| compound | space group | case | functional | calculated electronic band gap [eV] |
|---|---|---|---|---|
| MgAgInSe3 | Cm | (010) slab, t_film = 4.2 Å | HSE12s | 2.8 |